* amorphous In-Zn oxide (In:Zn = 5:1), Zn atom (bonded to 5 O; 3.66 Å from the defect) at interstitial H (charge -1; as H on metal; nearest metals In at 1.8 Å, In at 2.1 Å, In at 2.8 Å, In at 3.1 Å and In at 3.2 Å): r2SCAN (remark: such values missed their lab check; a learned potential made the glass; usually not the lowest form at this charge; the sign means little, as η is near 1) ⁶⁷Zn NQCC (C_Q) 15.4 MHz, quadrupolar asymmetry parameter η_Q 0.91
* Ge dangling bond backed by two Si and one Ge near the interface of SiO2 on relaxed Si0.25Ge0.75(001), 0.9 Å into the Si0.25Ge0.75 from interface 1, total charge -1, reaction: Ge-H + H in a bond of the channel → bare Ge + H2: HSE06 + transition-state theory with a kT/h prefactor (remark: one path at one site in one model; the bonds that change differ from those named; this method missed its lab check) log10(k_f/s⁻¹) with zero-point energy correction at 125 °C 7.9, log10(k_f/s⁻¹) with zero-point energy correction at 400 °C 10.2, log10 of the ZPE-corrected reverse rate constant in s⁻¹ at 125 °C 1.9, log10 of the ZPE-corrected reverse rate constant in s⁻¹ at 400 °C 6.6
* HfZrO4 (HZO) (Pc, No. 7), Zr-site Y paired with O-site F, polar orthorhombic phase, Hf and Zr in alternate (001) planes, charge -1, spin 1/2, on the O site with 1 Hf and 2 Zr at a mean 2.11 Å, about C1 symmetry, nucleus: Zr with 7 O at 2.07 to 2.22 Å, 3.33 Å from the atom with the most spin: DD-PBE0 on HSE06 geometries (remark: not checked against measurements; this charge is never the stable one; the sign means little, as η is near 1) ⁹¹Zr quadrupole coupling constant C_Q 11.8 MHz
* substitutional W on the Te site in freestanding 2H-MoTe2 monolayer: r2SCAN+rVV10 (remark: such values missed their lab check) (0/-1) level relative to the valence band maximum 0.89 eV, (0/-1) level's depth below the conduction band minimum 0.28 eV, Fermi-level position of the 0/-1 charge-state transition, with the vacuum level as zero -4.19 eV, (-1/-2) level relative to the valence band maximum 1.66 eV, (-1/-2) level's depth below the conduction band minimum -0.49 eV, Fermi-level position of the -1/-2 charge-state transition, with the vacuum level as zero -3.42 eV
* amorphous In-Ga-Zn oxide (In:Ga:Zn = 2:1:2), Zn atom (bonded to 4 O; 3.96 Å from the defect) at an O vacancy with one H 3.5 Å away (charge -1; as H on metal; the missing O was bonded to 2 In and 1 Zn; the metals nearest to the vacant site are In at 1.6 Å, Zn at 1.7 Å, Zn at 1.8 Å, In at 3.6 Å and Zn at 4.0 Å): HSE06 on r2SCAN geometries (remark: such values missed their lab check; a learned potential made the glass; metals trap two of the electrons, and in HSE06 such forms are almost never as stable as charge +1) ⁶⁷Zn NQCC (C_Q) 19.5 MHz
* iodine transfer from adsorbed SiI2 to the Si-terminated (10-11) surface of hexagonal MoSi2 to form adsorbed SiI: rev-vdW-DF2 iodine-silicon distance in the activated complex (bond being broken) 2.83 Å, absolute value of the transition-state imaginary frequency, frozen slab 8 cm-1, net charge on the adsorbate at the saddle point (Bader partitioning) -0.32 e, ZPE(TS) − ZPE(reactant state) -0.01 eV
* CuAl2 (copper dialuminide) (I4/mcm, No. 140), antimony atoms randomly occupying aluminum lattice sites, c = 2.9/100 per lattice site, or 4% relative to Al sites only: r2SCAN on PBEsol geometries Fermi-level DOS per atom 0.31 states/(eV atom)
* Pd in place of one Ti atom 1.3 Å below the Al-terminated Al3Ti(110) surface: RPBE on rescaled rev-vdW-DF2 geometries (remark: the same calculation in rev-vdW-DF2 missed its lab check on pure metals) E_sub (Pd replacing Ti, solid Pd and Ti as references) 0.12 eV, segregation energy relative to the equivalent site 4.0 Å below the surface (negative if this site is favored) 0.24 eV
* zinc blende ZnS(110), unpassivated, etch step *Zn + *SH + HBr(g) → *Zn-Br + H2S(g) (HBr turning SH into H2S; once the site has reacted with 1 HBr), surface unit cell of 1.22 nm²: transition-state theory on ωB97M-V//r2SCAN+rVV10 (remark: not checked against measurements; a higher saddle may lie on the way; a lower path may exist; the barrier may be largely the molecule's release from another site; the saddle may be that of another motion) common logarithm of the reaction frequency per free site in s⁻¹ at 25 °C, gas supplied at 1 Torr -2.8, common logarithm of the reaction frequency per free site in s⁻¹ at 250 °C, gas supplied at 1 Torr -0.2, common logarithm of the reaction frequency per free site in s⁻¹ at 600 °C, gas supplied at 1 Torr 1.2, base-10 logarithm of the forward rate constant in s⁻¹ at 25 °C, with the adsorbed state as the initial state -0.1, base-10 logarithm of the forward rate constant in s⁻¹ at 250 °C, with the adsorbed state as the initial state 5.8, base-10 logarithm of the forward rate constant in s⁻¹ at 600 °C, with the adsorbed state as the initial state 8.9
* otherwise clean GaP(110), reaction SH* → S* + H* (decomposition of an adsorbed fragment; the group's H moves to a surface P atom that is three or more bonds from its site, and its S atom bonds to a surface Ga atom that is two bonds from its site) at two bonded surface atoms (Ga-SH and P-H), 1.25 nm² cell: transition-state theory on rev-vdW-DF2//r2SCAN+rVV10 (remark: r2SCAN+rVV10 missed its lab check on barriers) log10 of the rate constant of crossing the barrier in s⁻¹ from the start of the path at 400 °C 7.3, log10 of the rate constant of crossing the barrier in s⁻¹ from the start of the path at 550 °C 8.1, log10 of the rate constant of crossing the barrier in s⁻¹ from the start of the path at 700 °C 8.7
* a 4-atom Co cluster on bare monoclinic WO3(001), lowest form found, unreacted with the surface: r2SCAN+rVV10 (remark: this method missed its lab check; the reference is hcp Co, though this method puts fcc lower) ΔE per atom relative to bulk metal 1.26 eV
* reaction Ir(hfac)(CO)2(g) + 7/4 O2(g) → Ir(s) + CF3CHO(g) + 3/2 CF2O(g) + 3/2 CO2(g) + 2 CO(g), hfac: hexafluoroacetylacetonate: optB88-vdW//rev-vdW-DF2 (remark: this method missed its lab check, putting depositions too far uphill) reaction energy (electronic) -5.19 eV, free energy of reaction, ΔG_r, at 200 °C and a partial pressure of 1 bar for each gas -7.90 eV, free energy of reaction, ΔG_r, at 300 °C and a partial pressure of 1 bar for each gas -8.42 eV, free energy of reaction, ΔG_r, at 400 °C and a partial pressure of 1 bar for each gas -8.94 eV
* interstitial F in amorphous In-Ga-Zn oxide (In:Ga:Zn = 3:1:1): HSE06 (remark: a learned potential made the glass; not checked against measurements; a lower hop is often missed; one hop doesn't show how mobile it is) σ_site of the lowest single-jump barrier for F migration, charge -1 0.29 eV
* gas-phase reaction CuCp(PH3) → CuCp + PH3: a collision-limit estimate on PBE0-D3(BJ) (remark: not checked against measurements) log10 of the upper-bound first-order rate constant (s⁻¹) in the high-pressure limit at 200 °C -2.4, log10 of the upper-bound first-order rate constant (s⁻¹) in the high-pressure limit at 300 °C 1.1, log10 of the upper-bound first-order rate constant (s⁻¹) in the high-pressure limit at 400 °C 3.5
* Al(CH3CH(CH2)CH3)3I adsorbed on Al/Cu-terminated η2-CuAl(001) (axes b < c < a): r2SCAN+rVV10//rev-vdW-DF2 (remark: the same calculation in rev-vdW-DF2 missed its lab check) formation energy w.r.t. Al(s) + CH4(g) + HI(g) + H2(g) 5.45 eV
* a-In-Ga-Zn-O (In:Ga:Zn = 5:1:6) containing an O_i defect, at a site where it rests at charge 0 as a peroxide ion, with O bonded to Ga at 1.88 Å, In at 2.37 Å, and O bonded to Zn at 2.01 Å, Zn at 2.12 Å, In at 2.36 Å, Fermi level at the conduction band minimum, against ½O2: HSE06 (relaxed in HSE06) (remark: a learned potential made the glass; not checked against measurements, and a related check on crystals missed; one site in one model; includes a lasting rearrangement of the glass) energy of formation for charge state -1 0.35 eV
* isolated Zn adatom on Ni(100): transition-state theory on r2SCAN+rVV10 with RPBE's prefactor (remark: this method missed its lab check on barriers) hop frequency per pathway in the easiest direction at 25 °C 8900 s⁻¹, hop frequency per pathway in the easiest direction at 100 °C 480000 s⁻¹, hop frequency per pathway in the easiest direction at 250 °C 4.5e+07 s⁻¹, hop frequency per pathway in the easiest direction at 400 °C 5.5e+08 s⁻¹
* hydroxylated α-cristobalite SiO2(101) (single silanols, 4.9 OH/nm²), Cl atom (bonded to Ta; Cl-Ta 2.35 Å; one of 4 alike) of intact adsorbed TaCl5, adsorbed at an areal density of 0.61/nm²: r2SCAN ΔSCF on r2SCAN+rVV10 geometries (remark: not checked against measurements) core-level Cl 2p3/2 binding-energy shift relative to Cl bonded to Ta in gaseous TaCl5, a mean over 5 such atoms -1.22 eV, initial-state contribution to the Cl 2p3/2 XPS shift relative to Cl bonded to Ta in the isolated TaCl5 molecule, averaged over 5 such atoms -0.58 eV, ΔBE_final(Cl 2p3/2) vs. Cl bonded to Ta in gas-phase TaCl5, averaged over 5 atoms of this kind -0.64 eV
* monoclinic zirconium dioxide, Zr-site Ga paired with Zr-site Ga, charge -1, spin 1/2, about C1 symmetry, nucleus: O with 2 Zr at 2.02 to 2.04 Å and 1 Ga at 2.07 Å, 2.56 Å from the atom with the most spin: HSE06 (remark: this charge is never the stable one) ¹⁷O isotropic hyperfine coupling constant -8.07 MHz, anisotropic part b of the ¹⁷O hyperfine interaction (A∥ = a_iso + 2b) -7.93 MHz, ¹⁷O NQCC -0.88 MHz, electric field gradient asymmetry parameter 0.22, Voronoi spin population of the atom 0.043 electrons, integrated s spin density inside the atomic PAW sphere 0.001 electrons
* gaseous Sb(vinyl)2, name: divinylantimony: binary-encounter-Bethe (BEB) theory on Hartree-Fock orbitals with an ωB97M-V threshold (remark: this method missed its lab check) maximum total ionisation cross section by electron impact 14.4 Å²
* amorphous gallium zinc oxide with an atomic Ga:Zn ratio of 1:2, O atom (neighbours Ga at 1.85 Å (which has 4 O), Ga at 1.90 Å (4 O), Zn at 1.94 Å (4 O); 2.88 Å from the defect) at an O vacancy (charge +2; the missing O was bonded to 1 Ga and 3 Zn; nearest metals Zn at 2.1 Å, Ga at 2.3 Å, Zn at 2.5 Å, Zn at 2.7 Å and Zn at 2.9 Å), broadened by 1 eV, energy scale aligned to the experimental peak of ZnO: LAK with a full core hole on r2SCAN geometries (remark: such values missed their lab check; a learned potential made the glass; includes a lasting rearrangement of the glass) oxygen K-edge photoabsorption onset (defined by σ reaching 0.25 Mb) 532.58 eV, centroid energy of the O K-edge absorption spectrum between 528 and 548 eV 538.73 eV, 1st peak energy in O K-XANES (of 2 peaks) 534.3 eV, energy of the 2nd of 2 maxima in the oxygen K-edge X-ray absorption spectrum 537.5 eV
* gaseous GeMe3, name: trimethylgermanium: binary-encounter-Bethe (BEB) theory on G0W0 levels//ωB97X-D3(BJ) (remark: not checked against measurements) total electron impact ionisation cross-section at 8 eV 0.0851 Å², total electron impact ionisation cross-section at 10 eV 0.452 Å², total electron impact ionisation cross-section at 12 eV 1.12 Å², total electron impact ionisation cross-section at 15 eV 2.56 Å², total electron impact ionisation cross-section at 20 eV 5.95 Å², total electron impact ionisation cross-section at 30 eV 10.4 Å²
* Ni in place of one Si atom in the top plane of the Si-terminated C49-TiSi2(021) surface, axes a < c < b, Ni relaxes off the site: r2SCAN+rVV10 on rescaled rev-vdW-DF2 geometries (remark: the same calculation in rev-vdW-DF2 missed its lab check on pure metals; the real surface would probably be partly covered by its own adatoms; reference state: not fully relaxed) segregation energy relative to the equivalent site 5.4 Å below the surface (negative if this site is favored) 0.12 eV
* reaction Hf(N(CH3)2)3(Cp)* → Hf(N(CH3)2)2(Cp)* + N(CH3)2* on Hf/N-terminated HfN(100): harmonic transition-state theory on RPBE//rev-vdW-DF2 (remark: only an estimate, as no saddle converged; the reactant is unbound in this method, so this means little) log10 k_f(200 °C) in s⁻¹ 12.1, log10 k_f(300 °C) in s⁻¹ 12.1, log10 k_f(400 °C) in s⁻¹ 12.1